According to r2SCAN molecular dynamics, one impact of a neutral 25 eV Ar atom on chlorine-terminated silicon (100) in the 2×1 reconstruction (one Cl at each end of every dimer) (incident along the normal, on a line that passes 1.91 Å from Si 1.2 Å below the top and 0.14 Å from Si 2.5 Å below the top, slab at 0 K, depths below the host's highest atom, negative above it) (remark: the slab is thin for this impact; one trajectory, not a mean) has a depth of the incident particle at 37.3 fs of -0.66 angstrom, a depth of the incident particle at 43.4 fs of -0.02 angstrom, a depth of the incident particle at 57.3 fs of 1.11 angstrom, a depth of the incident particle at 103.3 fs of 1.72 angstrom, a depth of the incident particle at 269.2 fs of 2.89 angstrom and a depth of the incident particle at 389.2 fs of 3.99 angstrom.